First-principles data

Crystal & Symmetry & Case & Functional & Remark & Surface energy [J/m²] \\
\hline
SnGe & P6_3/mmc & (10-10) surface plane, 7.1 Å film & PBE & doubtful & 0.42 \\
alpha-quartz germanium dioxide & - & (0001) surface plane, 7.5 Å film & PBE & doubtful: it includes the strain energy of another functional's geometry & 0.99 \\
chalcopyrite Ga2PAs & I-42d & (110) surface, 5.9 Å film & r2SCAN & doubtful: it includes the strain energy of another functional's geometry & 0.86 \\
Ga3Sb2P & Imm2 & (0 1 0) surface plane, 6.2 Å film & r2SCAN & - & 0.63 \\
aluminum arsenide & - & (1 1 0) surface plane, 18.1 Å film & PBEsol & doubtful: it includes the strain energy of another functional's geometry & 0.82 \\
SnGeSb2Te5 & Cm & (0 1 0) surface plane, 12.4 Å film & r2SCAN & - & 0.14 \\
WSnS2Te2 & Imm2 & (110) surface, 16.1 Å film & PET-MAD-S 1.6 (machine-learned potential) & - & 0.32 \\
rock-salt MgS & Fm-3m & (001) surface, 10.4 Å film & r2SCAN+rVV10 & doubtful: it includes the strain energy of another functional's geometry & 0.64 \\
SrCa5 & C2/m & (1 0 0) surface plane, 9.7 Å film & PET-OMat-S (machine-learned potential) & - & 0.34 \\
orthorhombic lanthanum tantalate & - & (0 1 0) surface plane, 22.0 Å film & CHGNet 0.3.0 (machine-learned potential) & - & 0.61 \\
La2Sb & I4/mmm & (1 0 0) surface plane, 6.9 Å film & SevenNet-0 (machine-learned potential) & - & 0.53 \\
MgZnO2 & Pmmn & (010) surface, 4.2 Å film & rigid-ion Morse (force field) & - & 1.04 \\
RuRh5 & C2/m & (1 0 0) surface plane, 22.7 Å film & PBEsol & - & 2.73 \\
CoNiB & Ima2 & (010) surface, 4.9 Å film & r2SCAN & doubtful: it includes the strain energy of another functional's geometry & 2.92 \\
PtNiGeSi & P2_1/m & (0 1 0) surface plane, 7.0 Å film & PET-OMat-S (machine-learned potential) & - & 1.31 \\
dihafnium sulfide & P6_3/mmc & (10-10) surface plane, 5.9 Å film & PET-OMat-S (machine-learned potential) & - & 1.86 \\
ZrGa3 & I4/mmm & (100) surface, 7.8 Å film & LDA & - & 1.85 \\
In2AlN3 & Imm2 & (0 1 0) surface plane, 10.2 Å film & PBEsol & - & 1.65 \\
zinc-blende boron phosphide & F-43m & (1 1 0) surface plane, 9.6 Å film & PBE+D3(BJ) & doubtful: it includes the strain energy of another functional's geometry & 2.45 \\
PdNiSi2 & Pmn2_1 & (0 1 0) surface plane, 10.9 Å film & LDA & - & 2.16 \\
MnCo & P-6m2 & (11-20) surface plane, 4.9 Å film & PBEsol & doubtful & 3.32 \\
CsRbH2 & R-3m & (11-20) surface, 11.0 Å film & PET-OMAD-S+D3(BJ) (machine-learned potential) & - & 0.38 \\
tetragonal scheelite bismuth vanadate & I4_1/a & (0 0 1) surface plane, 11.8 Å film & PET-MAD-S 1.6 (machine-learned potential) & - & 0.42 \\
monoclinic gallium oxide & - & (1 0 0) surface plane, 17.7 Å film & PBE+D3(BJ) & doubtful: it includes the strain energy of another functional's geometry & 0.77 \\